Calculated properties

Task: estimate the r²SCAN result for Co1 Mg6 Ni1 O8 [#123].
Answer: mean atomic spin moment of nickel including its induced spin density 1.87 μB and mean atomic spin moment of cobalt including its induced spin density 2.9 μB

Q: What does r2SCAN shifted to the HSE06 gap give for Am1 K5 O6 [#12]?
A: The static index of refraction (electronic only) is 1.89, the high-frequency relative permittivity is 3.57, the n at 589 nm is 2.10, the Δn (long-wavelength limit) is 0.029, the 589 nm birefringence is 0.136 and the threshold energy for direct absorption of 1 per micrometer is 2.12 eV.

Q: What does r²SCAN give for Pd6SnB2 [C2/m]?
A: The average net Bader charge per Pd atom is -0.20 e, the average net Bader charge per Sn atom is 0.67 e and the average net Bader charge per B atom is 0.27 e.

Q: What does r2SCAN+rVV10 give for Cl3 Cs1 Ga1 [#2]?
A: The me* at 19° from b is 0.87 m₀, the electron effective mass at 20° from the normal to the ab plane is 1.0 m₀ and the electron effective mass at 4° from the normal to the bc plane is 6.3 m₀.

Q: What does r²SCAN give for Zr2AuGe2 [P4/mbm]?
A: The volume is 18 Å³ per atom.

Q: What does r2SCAN+U give for Cr2PaNpO8 [C2]?
A: The shortest Cr–O bond length is 1.86 Å, the shortest Pa–O bond length is 2.13 Å and the shortest Np–O bond length is 2.22 Å.

Q: What does HSE give for Bi2 O2 Sr2 Te3 [#12]?
A: The calculated band gap is 1.2 eV.

Q: What does r²SCAN give for Co1 Fe1 P2 Zr1 [#119]?
A: The Im ε_inter at ħω = 3 eV is 14 and the Im ε_inter at ħω = 5 eV is 11.

Q: What does r²SCAN give for Ca1 Ir1 Pd1 Si2 [#119]?
A: The ΔEf is -0.9 eV atom⁻¹.

Task: estimate the r²SCAN result for L12 ThRh3.
Answer: Im ε_inter at ħω = 3 eV 6.3 and Im ε_inter at ħω = 5 eV 21

Q: What does r2SCAN shifted to the HSE06 gap give for Nb2 O8 Pu1 [#12]?
A: The threshold energy for direct absorption of 1 per micrometer is 3.38 eV, the calculated absorption onset energy minus bandgap is 0.17 eV, the threshold energy for direct absorption of 10 per micrometer is 4.38 eV, the direct optical absorption coefficient α at λ = 589 nm is 0.00 per μm and the limiting efficiency of a 0.5-micrometre-thick solar cell based on the direct absorption spectrum is 1.4 %.

Task: estimate the r²SCAN result for Al2 Ni5 Zr1 [#139].
Answer: avg. Bader vol. (Zr) 12.3 Å3, avg. Bader vol. (Ni) 15.0 Å3 and avg. Bader vol. (Al) 5.5 Å3

Q: What does r²SCAN give for La7Rh17P12 [C2/m]?
A: The partial DOS of La 5d states at EF per eV and La atom is 0.41, the partial DOS of La 4f states at EF per eV and La atom is 0.075, the partial DOS of Rh 4d states at EF per eV and Rh atom is 0.42 and the partial DOS of P 3p states at EF per eV and P atom is 0.24.

Q: What does r²SCAN give for La1 P7 [#14]?
A: The B/G is 1.46, the longitudinal acoustic velocity is 5.66 km s⁻¹, the transverse speed of sound is 3.39 km s⁻¹, the average sound velocity is 3.75 km s⁻¹, the θ_Debye is 407 K and the minimum lattice thermal conductivity is 0.92 W/mK.

Q: What does r²SCAN give for Ba1 Ni1 Pu2 S4 [#63]?
A: The DOS-weighted average of E − EF over occupied Pu 5f states is -1.23 eV, the 3p orbital population per S atom (occupied states) is 4.7 and the DOS-weighted average of E − EF over occupied S 3p states is -4.32 eV.

Q: What does r²SCAN give for Bi2 Cu1 O7 V1 [#2]?
A: The volume is 14 Å³ per atom.